Computed values

tetragonal Sc2ZrAl (space group I-4m2) | r²SCAN | absolute value of eQV_zz/h at the aluminum nucleus: 2.29 MHz | highest Al NQR frequency: 0.685 MHz
Ba2Pd2Zn (space group C2/c) | r²SCAN | absolute value of eQV_zz/h at the palladium nucleus: 183 MHz | highest Pd NQR frequency: 49.5 MHz | electric field gradient Vzz at Zn: -5.27 ×10²¹ V/m² | Zn-site field-gradient asymmetry parameter: 0.15 | absolute value of eQV_zz/h at the zinc nucleus: 15.5 MHz | highest Zn NQR frequency: 4.64 MHz
orthorhombic BaSb2Xe5F22 (space group Fmmm) | r²SCAN | absolute value of eQV_zz/h at the antimony nucleus: 54.3 MHz | highest Sb NQR frequency: 16.3 MHz
Ta2NiGa3 (space group P63/mmc) | r²SCAN | absolute value of eQV_zz/h at the nickel nucleus: 6.10 MHz | highest Ni NQR frequency: 3.05 MHz | electric field gradient Vzz at Ga: -5.50 ×10²¹ V/m² | Ga-site field-gradient asymmetry parameter: 0.71 | absolute value of eQV_zz/h at the gallium nucleus: 22.7 MHz | highest Ga NQR frequency: 12.3 MHz
rhombohedral InAlO3 (space group R-3) | r²SCAN | absolute value of eQV_zz/h at the aluminum nucleus: 1.79 MHz | highest Al NQR frequency: 0.536 MHz | electric field gradient Vzz at O: -3.84 ×10²¹ V/m² | O-site field-gradient asymmetry parameter: 0.79 | absolute value of eQV_zz/h at the oxygen nucleus: 2.38 MHz | highest O NQR frequency: 0.651 MHz
rhombohedral CaMn2HfO6 (space group R3) | r2SCAN+U | absolute value of eQV_zz/h at the hafnium nucleus: 1681 MHz | highest Hf NQR frequency: 360 MHz
Ba2TiSe2S2 (space group I4/mmm) | r2SCAN+rVV10 | absolute value of eQV_zz/h at the sulfur nucleus: 6.01 MHz | highest S NQR frequency: 3.01 MHz
HfZrIn (space group I4mm) | r²SCAN | absolute value of eQV_zz/h at the zirconium nucleus: 14.1 MHz | highest Zr NQR frequency: 4.24 MHz | electric field gradient Vzz at In: -2.83 ×10²¹ V/m² | In-site field-gradient asymmetry parameter: 0.00 | absolute value of eQV_zz/h at the indium nucleus: 52.8 MHz | highest In NQR frequency: 8.80 MHz
tetragonal CaCoB (space group P4/nmm) | r2SCAN+rVV10 | absolute value of eQV_zz/h at the cobalt nucleus: 29.7 MHz | highest Co NQR frequency: 6.37 MHz | electric field gradient Vzz at B: 0.91 ×10²¹ V/m² | B-site field-gradient asymmetry parameter: 0.00 | absolute value of eQV_zz/h at the boron nucleus: 0.894 MHz | highest B NQR frequency: 0.447 MHz
L10 NiCu | r²SCAN | absolute value of eQV_zz/h at the copper nucleus: 4.02 MHz | highest Cu NQR frequency: 2.01 MHz
rhombohedral Rb6NbI12 (space group R-3) | r2SCAN+rVV10 | absolute value of eQV_zz/h at the niobium nucleus: 1.71 MHz | highest Nb NQR frequency: 0.285 MHz
ScInCrF6 (space group C2) | r2SCAN+U | absolute value of eQV_zz/h at the indium nucleus: 64.3 MHz | highest In NQR frequency: 10.7 MHz | electric field gradient Vzz at Cr: -4.47 ×10²¹ V/m² | Cr-site field-gradient asymmetry parameter: 0.42 | absolute value of eQV_zz/h at the chromium nucleus: 16.2 MHz | highest Cr NQR frequency: 8.35 MHz
Sr2TcO4 (space group I4/mmm) | r²SCAN | absolute value of eQV_zz/h at the technetium nucleus: 0.962 MHz | highest Tc NQR frequency: 0.160 MHz
tetragonal AmZnSbO (space group P4/nmm) | r²SCAN | absolute value of eQV_zz/h at the antimony nucleus: 52.0 MHz | highest Sb NQR frequency: 15.6 MHz | electric field gradient Vzz at O: -1.05 ×10²¹ V/m² | O-site field-gradient asymmetry parameter: 0.00 | absolute value of eQV_zz/h at the oxygen nucleus: 0.649 MHz | highest O NQR frequency: 0.195 MHz
orthorhombic HfMnIr2 (space group Pmmm) | r²SCAN | absolute value of eQV_zz/h at the manganese nucleus: 5.78 MHz | highest Mn NQR frequency: 1.73 MHz
rhombohedral Li8ThO6 (space group R-3) | r²SCAN | absolute value of eQV_zz/h at the oxygen nucleus: 1.64 MHz | highest O NQR frequency: 0.486 MHz
tetragonal CuInI4 (space group I-4) | r2SCAN+rVV10 | absolute value of eQV_zz/h at the indium nucleus: 3.68 MHz | highest In NQR frequency: 0.613 MHz | electric field gradient Vzz at I: 50.4 ×10²¹ V/m² | I-site field-gradient asymmetry parameter: 0.67 | absolute value of eQV_zz/h at the iodine nucleus: 838 MHz | highest I NQR frequency: 234 MHz
Cs2ZrMo3O12 (space group C2/c) | r²SCAN | absolute value of eQV_zz/h at the zirconium nucleus: 15.4 MHz | highest Zr NQR frequency: 4.12 MHz
tetragonal PdPt5Bi (space group P4/mmm) | r²SCAN | absolute value of eQV_zz/h at the bismuth nucleus: 235 MHz | highest Bi NQR frequency: 39.1 MHz
orthorhombic C9H5ClCrO3 (space group P212121) | r2SCAN+rVV10 | absolute value of eQV_zz/h at the chlorine nucleus: 72.7 MHz | highest Cl NQR frequency: 36.5 MHz
Rb2LaScS4 (space group P2/m) | r2SCAN+rVV10 | absolute value of eQV_zz/h at the scandium nucleus: 7.16 MHz | highest Sc NQR frequency: 1.48 MHz
rhombohedral Ba2SrSbO6 (space group R-3) | r²SCAN | absolute value of eQV_zz/h at the strontium nucleus: 21.2 MHz | highest Sr NQR frequency: 3.54 MHz | electric field gradient Vzz at Sb: 0.22 ×10²¹ V/m² | Sb-site field-gradient asymmetry parameter: 0.00 | absolute value of eQV_zz/h at the antimony nucleus: 2.84 MHz | highest Sb NQR frequency: 0.852 MHz
LuCuAs2 (space group P4/nmm) | r²SCAN | absolute value of eQV_zz/h at the copper nucleus: 5.58 MHz | highest Cu NQR frequency: 2.79 MHz
tetragonal LaY2MgCo (space group P4/mmm) | r²SCAN | absolute value of eQV_zz/h at the cobalt nucleus: 53.9 MHz | highest Co NQR frequency: 11.6 MHz